Computed values

The recoil ejection of SiF from the surface of Si0.5Ge0.5(100)-(2×1), with one H on each dimer atom, then modified (H replaced by F: 1.6 per nm²) (kick along the outward normal to the group SiF as a whole, which has 3 Si-Ge bonds to the surface and whose Si lies 1.53 Å below the highest atom, 1.22 nm² cell at 0 K) was studied in DFT (r2SCAN) (remark: not checked against measurements), where its unrelaxed removal energy of neutral SiF (all atoms fixed) equals 5.87 eV.
Within PBEsol on r²SCAN geometries, the recoil ejection of Cl from the surface of H-passivated Si(100)-2×1 (one H on every dimer atom) after H-to-Cl exchange at an areal density of 0.8 nm⁻² (outermost Cl atom with 1 Cl-Si bond to the surface, recoil along the outward surface normal, 1.18 nm² cell, 0 K) (remark: the same calculation in r2SCAN missed its lab check on differences between elements' cohesive energies) is found to have an energy to remove a neutral Cl atom to infinity without relaxation of 4.41 eV.
The recoil ejection of Si(CH3)2 from the surface of amorphous SiO2 with 4.1 Si-CH3 per nm² (Si(CH3)2 launched as a whole along the outward normal, its Si having 2 bonds to surface O and lying 2.64 Å below the outermost atom, 1.45 nm² surface cell, T = 0 K) was studied in PBEsol on r²SCAN geometries (remark: not checked against measurements; a learned potential made the glass), where its unrelaxed removal energy of neutral Si(CH3)2 (all atoms fixed) equals 11.23 eV.
Within RPBE on r²SCAN geometries, the recoil ejection of O from the surface of initially clean TiN(100) with 1.4 O atoms added per nm² (outermost O atom with 1 O-Ti bond to the surface, recoil along the outward surface normal, 0.71 nm² cell, 0 K) (remark: not checked against measurements; may be of another electronic state than r2SCAN's) is found to have an energy to remove a neutral O atom to infinity without relaxation of 7.38 eV.
The recoil ejection of F from the surface of F-modified Cu(111) (4.6 F nm⁻² added to the bare surface) (topmost F, bonded to 3 Cu atoms of the slab, initial velocity along the outward normal, 0.66 nm² supercell, T = 0 K) was studied in PBEsol on r²SCAN geometries (remark: the same calculation in r2SCAN missed its lab check on differences between elements' cohesive energies), where its energy to remove a neutral F atom to infinity without relaxation equals 4.30 eV.
The recoil ejection of Cl from the surface of chlorinated monoclinic HfO2(-111), with 2.3 terminal Cl and 6.9 bridging Cl per nm² (kick along the outward normal to the Cl atom, which has 1 Cl-Hf bond to the surface and is outermost, 1.31 nm² cell at 0 K) was studied in PBEsol on r²SCAN geometries (remark: not checked against measurements), where its energy to remove a neutral Cl atom to infinity without relaxation equals 5.28 eV.
Within RPBE on r²SCAN geometries, the recoil ejection of Cl from the surface of initially bare Mo(110), then modified (added Cl: 3.6 per nm²) (kick along the outward normal to the Cl atom, which has 3 Cl-Mo bonds to the surface and is outermost, 0.84 nm² cell at 0 K) (remark: the same calculation in r2SCAN missed its lab check on differences between elements' cohesive energies) is found to have an energy to remove a neutral Cl atom to infinity without relaxation of 3.97 eV.
Within DFT (r2SCAN), the recoil ejection of Si(NH2) from the surface of restructured a-Si3N4 with NH2 and NH (Si(NH2) launched as a whole along the outward normal, its Si having 3 bonds to surface N and lying 2.25 Å below the outermost atom, 1.16 nm² surface cell, T = 0 K) (remark: not checked against measurements; a learned potential made the glass) is found to have an unrelaxed removal energy of neutral Si(NH2) (all atoms fixed) of 12.22 eV.
The recoil ejection of O from the surface of bare α-Al2O3(0001) (O recoil perpendicular to and away from the surface, site 0.14 Å below the outermost atom, 3 O–Al surface bonds, cell area 1.37 nm², 0 K) was studied in PBEsol on r²SCAN geometries (remark: not checked against measurements), where its energy to remove a neutral O atom to infinity without relaxation equals 9.47 eV.